Calculated properties

Within HSE06, the C_N-C_N complex in β-trisilicon tetranitride (P6_3/m) (ground-state structure at each charge state q) (remark: the pair may not be bound; not checked against measurements) is found to have a ΔE_f (q = -2, E_F = E_VBM) at a hydrostatic volume change ΔV/V_0 = -1.5% of 184 meV, a ΔE_f (q = -2, E_F = E_VBM) at a hydrostatic volume change ΔV/V_0 = +1.5% of -184 meV, a formation energy at -2% (001) biaxial strain relative to the unstrained crystal, charge state -2, Fermi level at the valence band maximum of 234 meV, a formation energy at +2% (001) biaxial strain relative to the unstrained crystal, charge state -2, Fermi level at the valence band maximum of -268 meV, a strain-induced shift in formation energy for the lowest-energy defect orientation, uniaxial stress along [100], -1% strain, q = -2, E_F = E_VBM of -84 meV and a strain-induced shift in formation energy for the lowest-energy defect orientation, uniaxial stress along [100], +1% strain, q = -2, E_F = E_VBM of -102 meV.
the aqueous conversion of [CuI2(H2O)3] (square pyramidal, doublet) to [CuI2(H2O)4] (octahedral, doublet) (balanced by liquid water) was studied in ωB97M-V/SMD//B3LYP-D4 with no outer waters (remark: not checked against measurements), where its ΔG°(25 °C) equals 10.1 kJ mol⁻¹.
Within HSE06 on r2SCAN+rVV10 geometries, a free-standing (101) film of 8 cation layers cut from non-polar orthorhombic (Pbcn) HfO2 (indexed on a 4.9 × 5.7 × 5.2 Å cell, bare) (remark: not checked against measurements; it may have no barrier to the lower form; only metastable) is found to have a γ_surf (mean of both faces) of 1.64 J m-2, a ΔE_tot w.r.t. the bulk P21/c phase of 586.4 meV per cation and an abs. face-to-face vacuum-level offset of 0.00 eV.
An O atom (bonded to 3 In; 3.31 Å from the defect) at interstitial H (charge -1; as H on metal; nearest metals In at 1.9 Å, In at 2.8 Å, In at 2.8 Å, In at 3.1 Å and In at 3.5 Å) in amorphous In2O3 was studied in HSE06 on r2SCAN geometries (remark: such values missed their lab check; a learned potential made the glass; usually not the lowest form at this charge), where its ¹⁷O QCC (C_Q) equals 3.48 MHz.
Within HSE06, the Vac_O-Ti_Ga complex in monoclinic gallium sesquioxide (6 O around the Ga site (mean 2.00 Å) and 3 Ga around the O site (mean 1.87 Å), M = 0 μ_B for charge +1, 1 μ_B for charge 0) (remark: the pair isn't bound at some charges; the host also self-traps holes; such values missed their lab check) is found to have a PL FWHM (0 K, hole capture, initial charge 0) of 0.53 eV.
Within HSE06 ΔSCF on r2SCAN+rVV10 geometries, a C atom (bonded to 2 H, N and C; one of 4 alike) of intact adsorbed Hf(NEtMe)4 on Al2O3 (amorphous, 7.2 surface OH per nm²) (adsorption density 0.45 nm⁻²) (remark: its lab check passed, but had no case like this; one small patch, and a learned potential made the glass; the surface is metastable, as it has a lower form; at best metastable, as a reacted form is lower) is found to have a BE(C 1s) relative to E_vac of the surface prior to adsorption (single-line experimental calibration) of 290.65 eV.
The band of the C-H stretch of CH bonded to two C, Mo and Pt (mixed with the C-H stretch of CH bonded to two C and three Mo; one mode per cell) at the reacting site after the step Pt(MeCp)Me3 → Pt(MeCp)Me2* + Me* on uncovered (110) face of molybdenum (simulation cell of 1.1 nm²) was studied in r2SCAN+rVV10 (remark: such values missed their lab check in r2SCAN+rVV10; other bonds also changed, which the equation doesn't show; the product may have lower forms), where its band position (harmonic approximation) equals 3009 1/cm, its band position with Morse anharmonic correction equals 2866 1/cm and its harmonic freq. (deuterated, H → D) equals 2213 1/cm.
Within PBE0-D3(BJ)//ωB97X-D3(BJ), the gas-phase ion-pair formation e⁻ + PtF(acac) → PtF⁻ + acac⁺ (rearranged) + e⁻ (acac: acetylacetonato) (remark: not checked against measurements) is found to have a reaction threshold energy from thermochemistry at 0 K of 9.97 eV.
Within RPBE//rev-vdW-DF2, CH3CH(CH2)CH3 elimination from Al(CH3CH(CH2)CH3)3* to Al(CH3CH(CH2)CH3)2* + CH3CH(CH2)CH3* on Al/Sc-terminated Al3Sc(111) with an I precoverage of 5.4 per nm² (A = 2.03 nm²) (remark: the saddle has no imaginary mode on a rigid slab; it binds differently on the clean surface) is found to have a difference in gas-referenced transition-state energy between the covered and clean surfaces (covered − clean) of 1.63 eV.
P-4m2 Si3Ge with 7.5×10²⁰ Mn atoms/cm³ occupying 6.25% of the Ge positions (periodically doped ordered alloy, neutral impurities, r2SCAN cell parameters from before doping, excluding SOC) was studied in r2SCAN (remark: not checked against measurements), where its spin-down (minority) shift on doping of the lowest branch of the split conduction band edge equals -0.023 eV, its share of the minority-spin CBM spectral weight carried by the lowest split level equals 66 %, its ΔE_CBM (doped − undoped, 2nd-lowest sublevel, minority spin) equals 0.305 eV and its spectral weight of the 2nd-lowest sublevel of the split CB edge for minority spin equals 25 %.
Within HSE06, the Na_i-C_O complex in alpha-quartz silicon(IV) oxide (P3_221) (charge 0, spin 1/2, about C1 symmetry, nucleus: O with 2 Si at 1.60 Å, 2.79 Å from the atom with the most spin) is found to have a ¹⁷O HFC principal value A_ii (lowest in magnitude) of -1.24 MHz, a ¹⁷O A-tensor eigenvalue of intermediate magnitude of -1.38 MHz, a largest-magnitude principal value of the ¹⁷O hyperfine tensor of -10.9 MHz and an A_iso^core(¹⁷O) of 2.34 MHz.
Within rev-vdW-DF2, an ordered monolayer of the phosphonic acid C6H7O3P (R-PO(OH)2 → RPO3H* + ½ H2, R = phenyl) on clean Ni(111) single-crystal surface (2-molecule cell, 3.85 molecules/nm²) (remark: not checked against measurements) is found to have an energy change per molecule on reaction of the gas with the uncoated surface (negative if energy is released) of -1.85 eV, a ΔE_rxn per unit area (vs uncoated surface + gas, negative if exothermic) of -7.1 eV/nm² and a φ (uncoated substrate) of 5.37 eV.
Within LAK on r2SCAN geometries, an O atom (bonded to 4 In at 2.14 to 2.26 Å) in indium zinc oxide (amorphous, 2 In per 1 Zn) (non-defective cell, melt-quench realization 8) (remark: such values missed their lab check; a learned potential made the glass) is found to have a ¹⁷O QCC (C_Q) of 1.55 MHz.
the reaction Si3H8* → SiH3SiHSiH3* + H* on Si-terminated NbSi2(10-12) precovered with 9.1 Cl per nm² (1.53 nm² cell) was studied in r2SCAN+rVV10//rev-vdW-DF2 (remark: the same calculation in rev-vdW-DF2 missed its lab check on clean surfaces' barriers; the layer has a lower arrangement that the search missed; the barrier may be too high, as the path starts above the reactants' lowest state; the surface itself rearranges; the layer rearranges into a higher form than its reference, and a lower one may exist; the search may have missed a lower arrangement of the layer; may include a further rebuilding of the surface), where its transition-state energy relative to the gas-phase reactant equals 1.67 eV.
Within rev-vdW-DF2, the reaction AlH2(N(CH3)3)* → AlH2* + N(CH3)3* on Al-terminated Ni2Al3(10-11) (remark: this method puts whole depositions too far uphill) is found to have a surface reaction energy ΔE, each adsorbate in its own cell of -0.08 eV.
Within PBE0-D3(BJ)//ωB97X-D3(BJ), gaseous IrCp(CO)(NCMe) (name: (acetonitrile)(carbonyl)(cyclopentadienyl)iridium) (remark: not checked against measurements; the ion may have a lower form) is found to have an adiabatic electron affinity of 0.55 eV.